Computed values

Q: What does r²SCAN give for the (110) surface of Mg5AgSn4 (space group P4/mmm) (4.7 Å film)?
A: The specific surface energy is 0.53 J/m2.

Task: estimate the r²SCAN result for tetragonal V2Ta3C5(110) (space group I4/mmm) (4.3 Å thick).
Answer: specific surface energy 1.72 J/m2

Task: estimate the HISS result for orthorhombic SnAu(100) (space group Pnma) (17.3 Å thick) (remark: doubtful: it includes the strain energy of another functional's geometry).
Answer: specific surface energy 0.70 J/m2

Task: estimate the r²SCAN result for the (001) surface of Ag7Cu2 (space group P-1) (12.0 Å film).
Answer: specific surface energy 1.19 J/m2

Q: What does r²SCAN+rVV10 give for the (10-10) surface of Mg3ZnAl3Ge2 (space group P-62m) (5.8 Å film)?
A: The specific surface energy is 1.03 J/m2.

Q: What does optB88-vdW give for tetragonal InNi2Lu2(100) (space group P4/mbm) (7.2 Å thick) (remark: doubtful: it includes the strain energy of another functional's geometry)?
A: The specific surface energy is 1.55 J/m2.

Task: estimate the GGA-PBEsol result for the (010) surface of TiNb2Mo3 (space group Amm2) (11.4 Å film).
Answer: specific surface energy 2.65 J/m2

Task: estimate the GGA-PBEsol result for the (11-20) surface of CuFeSb (space group R3m) (4.1 Å film).
Answer: specific surface energy 1.24 J/m2

Task: estimate the GGA-PBEsol result for monoclinic AlGaIr2Ca2(001) (space group C2/c) (6.2 Å thick).
Answer: specific surface energy 1.24 J/m2

Task: estimate the r²SCAN result for hexagonal Pt2Ca(10-10) (space group P6_3/mmc) (4.6 Å thick).
Answer: specific surface energy 1.39 J/m2

Q: What does PET-OMat-S (machine-learned potential) give for the (110) surface of Sc3VRu4 (space group P4/mmm) (8.8 Å film)?
A: The specific surface energy is 1.87 J/m2.

Task: estimate the LDA result for the (11-20) surface of PbSn2S3 (space group P-3m1) (6.1 Å film) (remark: doubtful: it includes the strain energy of another functional's geometry).
Answer: specific surface energy 0.68 J/m2